Q: What does r2SCAN+rVV10 give for the band of the bend of OH bonded to Hf (mixed with the bend of OH bonded to Hf and Si; one mode per cell) at the reacting site after the step Hf-O-H* + SiCl4 → Hf-O-SiCl3* + HCl (earlier: HfCl4 binds at O-H and loses Cl as HCl, then H2O replaces the grafted group's Cl with OH, releasing HCl (three times)) on hydroxylated α-cristobalite SiO2(101) (single silanols, 4.9 OH/nm²) (simulation cell of 1.6 nm²) (remark: the product may have lower forms; less sure, as it couples to atoms that were held)?
A: The fraction of the band's vibrational character from the assigned motion is 39 %.